DFT results

| Formula | System | Theory | Remark | Adsorption energy of the reacted state relative to the gas-phase molecule (negative if exothermic) [eV] |
|---|---|---|---|---|
| HBr on GaN(10-10) with every top Ga capped by one OH and every top N capped by one H | coverage 1.01 per nm², reacted: split into Br (unbound) and H (on O), 1 Br-H bond opened | rev-vdW-DF2//r2SCAN+rVV10 | not checked against measurements; other products may be lower | -0.96 |